Calculated properties

According to MACE-MPA-0 (machine-learned potential), TiMoCu2 (space group Pmn21) has a heat of formation of 0.13 eV atom⁻¹.
At the r²SCAN level, a germanium atom occupying a phosphorus lattice site (Ge$_\text{P}$) (site 3 of 4) in In$_{5}$P$_{4}$As (space group Cm, #8) (1 out of 12) shows a unit cell dimension a of 7.301 Å, a b lattice parameter of 4.216 Å, a c-axis length of 17.37 Å, an avg. dopant–NN distance (4 neighbors) of 2.593 Å and a relative change in volume per atom of 0.765 %.
At the HSE03 level, AlBiO$_{3}$ (space group R$\bar{3}$, #148) shows a calculated VBM–CBM gap of 3.90 eV.
According to PBEsol, the (110) surface of AuIn (space group P4/mmm) (15.6 Å film) has a calculated VBM–CBM gap of 0.00 eV. As measured, bulk AuIn (phase not stated) has a band gap of 0 eV (a metal, no gap).